* CuLi₃O₂ [Ibam, No. 72]: r²SCAN absolute value of the nuclear quadrupole coupling constant of oxygen 3.01 MHz, max. NQR freq. (O) 0.898 MHz